Computed values

transition-state theory on rev-vdW-DF2//r2SCAN+rVV10 run on pristine TiN(100), reaction CF3C2H4SH → C3H4F3S* + H* (by S-H scission, with the H going to the surface's N), 10 Pa gas pressure, 1.16 nm² cell (remark: this method missed its lab check on sticking probabilities; the product can fall back, so it assumes a further step that takes 1 s; with estimated vibrations) finished: log10 of net reaction events per site per second at 150 °C, disregarding competing reactions = -3.6, log10 of net reaction events per site per second at 250 °C, disregarding competing reactions = -5.6, log10 of net reaction events per site per second at 350 °C, disregarding competing reactions = -7.0, log10 of net reaction events per site per second at 450 °C, disregarding competing reactions = -7.9
transition-state theory on ωB97M-V//r2SCAN+rVV10 run on amorphous Ta2O5 with 4.7 OH per nm², reaction [C6H5N]H* + HfCl4 → [C6H5N]HfCl3* + HCl at a full inhibitor layer of aniline (bound by aniline + OH* → C6H6N* + H2O; 3.9 per nm²), 1.27 nm² cell, gas at 10 Pa (remark: not checked against measurements; one patch of a glass that a learned potential made; the slab has a lower form; with estimated vibrations) finished: log10 of net reaction events per site per second at 150 °C, disregarding competing reactions = -14.3, log10 of net reaction events per site per second at 250 °C, disregarding competing reactions = -11.7, log10 of net reaction events per site per second at 350 °C, disregarding competing reactions = -9.9
transition-state theory on r2SCAN+rVV10 run on Cu(111) (clean surface), reaction [CH3S]* + HfCp(NMe2)3 → NMe2* + [CH3S]Hf(C5H5)(NMe2)2 (HfCp(NMe2)3 = (cyclopentadienyl)tris(dimethylamido)hafnium) at a full inhibitor layer of methanethiol (bound by MeSH → CH3S* + ½ H2; 6.1 per nm²), less one molecule per cell,, 10 Pa gas pressure, 1.48 nm² cell (remark: not checked against measurements; with estimated vibrations) finished: log10 of net reaction events per site per second at 150 °C, disregarding competing reactions = -11.1, log10 of net reaction events per site per second at 250 °C, disregarding competing reactions = -8.7, log10 of net reaction events per site per second at 350 °C, disregarding competing reactions = -7.5
transition-state theory on optB88-vdW//r2SCAN+rVV10 run on amorphous SiO2 with 4.1 OH/nm², reaction O-H* + HfCp(NMe2)3 → O-Hf(C5H5)(NMe2)2* + HNMe2 (HfCp(NMe2)3 = (cyclopentadienyl)tris(dimethylamido)hafnium) at a full inhibitor layer of bis(dimethylamino)dimethylsilane (bound by SiMe2(NMe2)2 + H* → SiC4H12N* + C2H7N; 2.1 per nm²), 10 Pa gas pressure, 1.45 nm² cell (remark: not checked against measurements; an unconfirmed saddle; includes a rearrangement of the surface; one patch of a glass that a learned potential made; the slab has a lower form; with estimated vibrations) finished: log10 of net reaction events per site per second at 150 °C, disregarding competing reactions = -2.3, log10 of net reaction events per site per second at 250 °C, disregarding competing reactions = -3.0, log10 of net reaction events per site per second at 350 °C, disregarding competing reactions = -3.3
transition-state theory on ωB97M-V//r2SCAN+rVV10 run on non-crystalline Si3N4 with 4.3 surface NH2 and 4.3 surface NH per square nanometer, reaction [C5H7O2]* + RuCpEt(CO)2 → [C5H7O2]Ru(C5H5)Et(CO)* + CO (RuCpEt(CO)2 = dicarbonyl(cyclopentadienyl)(ethyl)ruthenium) at a full inhibitor layer of acetylacetone (enol) (bound by Hacac + NH2* → C5H7O2* + NH3; 3.4 per nm²), less one molecule per cell,, 10 Pa gas pressure, 1.16 nm² cell (remark: not checked against measurements; an unconfirmed saddle; its edge-sharing tetrahedra may be unusually reactive; one patch of a glass that a learned potential made; the separated products may be too high; the slab has a lower form; with estimated vibrations) finished: log10 of net reaction events per site per second at 150 °C, disregarding competing reactions = -19.7, log10 of net reaction events per site per second at 250 °C, disregarding competing reactions = -16.5, log10 of net reaction events per site per second at 350 °C, disregarding competing reactions = -14.3
transition-state theory on rev-vdW-DF2//r2SCAN+rVV10 run on clean C54-TiSi2(001) surface, reaction MoCp2H2 → MoH(C5H5)2* + H* (MoCp2H2 = bis(cyclopentadienyl)dihydridomolybdenum), 10 Pa gas pressure, 1.57 nm² cell (remark: this method missed its lab check on sticking probabilities; a higher saddle may lie on the way; a structure isn't fully relaxed; assumes that the H is carried off; the adsorbed molecule has a nearly broken bond; the slab has a lower form) finished: log10 of net reaction events per site per second at 150 °C, disregarding competing reactions = 4.2, log10 of net reaction events per site per second at 250 °C, disregarding competing reactions = 4.2, log10 of net reaction events per site per second at 350 °C, disregarding competing reactions = 4.1, log10 of net reaction events per site per second at 450 °C, disregarding competing reactions = 4.1
transition-state theory on r2SCAN+rVV10 run on Mo(110) (clean surface), reaction Mo(C6H6)2 → C12H11Mo* + H* (by C-H scission) at a full inhibitor layer of butanethiol (bound by BuSH → C4H9S* + ½ H2; 5.9 per nm²), less one molecule per cell,, 10 Pa gas pressure, 1.54 nm² cell (remark: not checked against measurements; a spectator ligand has slipped on or left its metal; a structure isn't fully relaxed; assumes that the H is carried off; with estimated vibrations) finished: log10 of net reaction events per site per second at 150 °C, disregarding competing reactions = -29.0, log10 of net reaction events per site per second at 250 °C, disregarding competing reactions = -23.7, log10 of net reaction events per site per second at 350 °C, disregarding competing reactions = -20.0
transition-state theory on HSE06-D3(BJ)//r2SCAN+rVV10 run on amorphous Al2O3 with 7.2 OH per nm², reaction O-H* + MoO2Cl2 → O-MoO2Cl* + HCl at a full inhibitor layer of bis(dimethylamino)dimethylsilane (bound by SiMe2(NMe2)2 + H* → SiC4H12N* + C2H7N; 1.8 per nm²), less one molecule per cell,, 1.11 nm² cell, gas at 10 Pa (remark: not checked against measurements; one patch of a glass that a learned potential made; the slab has a lower form; with estimated vibrations) finished: log10 of net reaction events per site per second at 250 °C, disregarding competing reactions = 4.2, log10 of net reaction events per site per second at 400 °C, disregarding competing reactions = 4.1, log10 of net reaction events per site per second at 550 °C, disregarding competing reactions = 4.0